## a rearranged form of hydroxylated hexagonal La2O3(0001), with OH, after replacing 7.5 OH per nm² by Br, 1.20 nm² cell
r2SCAN+rVV10 results
remark: a rebuilt layer, which a real surface needn't reach; from a provisional projection
initial-state average ICOHP of the back bonds to O left unbroken, for surface La that gains 1 added Br neighbours: -3.35 eV
mean ICOHP of the intact La–O back bonds after modification, for surface La bonded to 1 added Br: -3.65 eV

## SrTiO3(001) (tetragonal, SrO-terminated), bare before adsorption of 9.9 HCl per nm², surface unit cell of 1.21 nm²
r2SCAN+rVV10 results
remark: a rebuilt layer, which a real surface needn't reach; from a provisional projection
initial-state average ICOHP of the back bonds to O left unbroken, for surface Sr that gains 3 added Cl neighbours: -0.69 eV
mean ICOHP of the intact Sr–O back bonds after modification, for surface Sr bonded to 3 added Cl: -0.64 eV